Simulation summary

r²SCAN run on ScS (P63/mmc) finished: mean Bader charge on scandium atoms = 1.61 e, mean Bader charge on sulfur atoms = -1.61 e